Formula, Symmetry, Case, Functional, Remark, Result
OSG (SiCOH) with one methyl group per three Si atoms (modeled as Si30C10O55H30), -, "reaction Si-O + CH3OH → Si-OCH3 + H-O of one molecule with one Si-O bond, at one 1.6 Å bond picked as typical, with the attacked Si bonded to 4 O, and the leaving O to 2 Si at an angle of 147° to the bond", PBE0-D3(BJ) on r²SCAN+rVV10 geometries, the same calculation in r2SCAN+rVV10 missed its lab check on reaction energies; the glass is a bond-switching model, "reaction energy (from the free gas and the empty glass, negative if favourable) 0.30 eV"
anatase TiO2 with 1 Dy for Ti and 1 F for O in 16 formula units, -, "lowest arrangement found, stress-free, space group P1, the ideal anatase cell's axes a ≤ b", DFT-LDA, "not checked against measurements; functionals give different space groups; the cell is polar, so this may be a frozen ferroelectric's response; includes local shifts around the defects", ionic polarization from formal charges 2.3 μC/cm²
cadmium(II) telluride, -, Cu at an interstitial site, r²SCAN+rVV10 with HSE06 band edges, a lower state may be missing, highest stable charge 1 e; lowest stable charge 0.00 e
a free-standing (011) film of 8 cation layers cut from polar orthorhombic (Pca21) Hf0.5Zr0.5O2, -, "polar axis c, Hf and Zr in alternate planes, at -3% biaxial strain, bare", one-shot HSE06 on r²SCAN+rVV10 orbitals and geometries, this method missed its lab check; it may have no barrier to the lower form; only metastable; the k-mesh can miss a band edge, "ionisation energy (from the bulk band edge, polarization's positive face) 7.27 eV; ionisation energy (from the bulk band edge, polarization's negative face) 8.72 eV"
5-atom Pd nanocluster on W(110) with O occupying threefold hollows in a (2×1) superstructure at 50% of a monolayer, -, -, r²SCAN+rVV10, "this method missed its lab check; reactions weren't searched for, so a lower one may exist", "energy of a form that breaks surface bonds, relative to the lowest intact form -2.81 eV"
zincblende boron nitride, -, "substitutional Co impurity at the B site, net spin 2 μB at charge 0 and 3 μB at charge -1", r2SCAN meta-GGA, such values missed their lab check, "relaxation energy (charge 0, from the geometry of charge -1) 0.46 eV; Huang Rhys factor (charge 0, from the geometry of charge -1) 4.4; effective phonon energy (charge 0, along the 0/-1 configuration coordinate) 88 meV; relaxation energy (charge -1, from the geometry of charge 0) 0.49 eV; Huang Rhys factor (charge -1, from the geometry of charge 0) 4.5; effective phonon energy (charge -1, along the 0/-1 configuration coordinate) 94 meV"
Si vacancy near the interface of nitrided SiO2 on Si(110), -, "2.7 Å into the Si from interface 1, at a site bonded to 4 Si", r2SCAN meta-GGA, one site in one model; one charge is only metastable; the defect moves or rebonds away from this site; includes a wider rearrangement of the stack; its rebonding leaves an atom further out short of a bond; the same calculation in HSE06 missed its lab check, transition level above valence band of Si (0/-1) 0.87 eV
wurtzite AlN with Be on 4.17% of the cation sites and Ti on 4.17% of the cation sites, -, "stress-free, one quasi-random Al44Be2Ti2N48 cell, single domain", r2SCAN meta-GGA, not checked against measurements, "piezoelectric constant e33 1.50 C/m²; piezoelectric constant e31 -0.51 C/m²; piezoelectric constant e15 -0.24 C/m²; piezoelectric constant e31,f of a clamped film -0.97 C/m²"
gaseous Mg(NH2)(NEt2), -, name: amido(diethylamido)magnesium, binary-encounter-Bethe (BEB) theory on G0W0 levels//ωB97X-D3(BJ), not checked against measurements, electron energy at the peak of the ionization cross section 70 eV
layer of atomic N on the Si-terminated hexagonal MoSi2(10-11) surface, -, 5.6 N atoms/nm², BEEF-vdW on rescaled rev-vdW-DF2 geometries, "the same calculation in rev-vdW-DF2 missed its lab check on pure metals; the layer reconstructs the surface, and other reconstructions may be lower; metastable, as a structure with another adatom moved lies lower", "mean adsorption energy per N atom (N taken from gaseous NH3 minus 3/2 H2, negative if exothermic) 0.21 eV"
ZnO (P63mc) with Ti on 6.25% of the Zn sites (2.6×10²¹ cm⁻³), -, "periodic array of neutral dopants, at the undoped r2SCAN lattice, site symmetry m, no spin-orbit coupling", TASK on r²SCAN geometries, "the same calculation in HSE06 missed its lab check; another form is close in energy, and other methods may prefer it", calculated change in the band gap on doping (between the host-like band edges) -0.042 eV
amorphous ternary oxide containing gallium and zinc in a mole ratio of 1 to 5, -, O atom (of those within 4 Å) whose 1s level changes most at an O vacancy holding one H (charge +1), HSE06 on r²SCAN geometries, such values missed their lab check; a learned potential made the glass; some sites include a lasting rearrangement of the glass, size of the quadrupole coupling C_Q of ¹⁷O (mean over the 4 sites where it's bonded to 3 Zn) 4.60 MHz; size of the quadrupole coupling C_Q of ¹⁷O (mean over the 3 sites where it's bonded to 4 Zn) 2.73 MHz
HfSiO4, I41/amd, "P on Si's site next to Y on Hf's site, charge -1, spin 1/2, about C1 symmetry, nucleus: O with 1 P at 1.68 Å and 2 Hf at 2.11 to 2.18 Å, 1.68 Å from the atom with the most spin", r²SCAN on HSE06 geometries, this charge is never the stable one; in a test radical the isotropic part was over 25% off the all-electron value, isotropic ¹⁷O hyperfine coupling a -143 MHz; axial ¹⁷O hyperfine coupling b (A∥ = a + 2b) -25.9 MHz
amorphous ternary oxide containing gallium and zinc in a mole ratio of 5 to 1, -, "O atom (bonded to 3 Ga; 2.31 Å from the defect) at an O vacancy holding two H (charge 0; as two H on metals; the missing O was bonded to 3 Ga; nearest metals Ga at 1.9 Å, Ga at 2.1 Å, Ga at 2.6 Å, Ga at 3.0 Å and Ga at 3.4 Å)", r2SCAN meta-GGA, such values missed their lab check; a learned potential made the glass, quadrupole coupling C_Q of ¹⁷O 4.97 MHz; field-gradient asymmetry η 0.69
clean m-HfO2(001), -, "surface O atom (bonded to 2 Hf; 0.2 Å below the adsorbate-free surface's top heavy atom) beside intact adsorbed Hf(NMe2)4, coverage 0.95 per nm²", r²SCAN+rVV10, "the surface is metastable, as it has a lower form; partly dissociated, with a bond stretched by over 18%; includes a rearrangement of the slab", shortest bond length O-Hf 1.96 Å; longest bond length O-Hf 2.02 Å
amorphous ternary oxide containing indium and zinc in a mole ratio of 1 to 3, -, "O atom (neighbours Zn at 1.91 Å (which has 3 O), In at 2.11 Å (6 O), Zn at 2.13 Å (4 O), Zn at 2.18 Å (4 O); 2.73 Å from the defect) at an O vacancy (charge +2; the missing O was bonded to 4 Zn; nearest metals Zn at 1.5 Å, Zn at 1.9 Å, Zn at 2.8 Å, Zn at 2.9 Å and Zn at 3.0 Å), 1 eV broadening, energy scale calibrated to ZnO's measured peak", r²SCAN with half a core hole, such values missed their lab check; a learned potential made the glass; includes a lasting rearrangement of the glass, onset of the O K-edge absorption (where the cross-section reaches 0.25 Mb) 531.56 eV; centroid of the O K-edge absorption (over 528 to 548 eV) 538.25 eV; peak energy of the O K-edge absorption (1st of 2 peaks) 534.9 eV; peak energy of the O K-edge absorption (2nd of 2 peaks) 544.9 eV